DFT results

We ran LDA on Zr2TiVS8 (P-3m1) (at 1 GPa) and found that its calculated band-gap energy is 0.00 eV.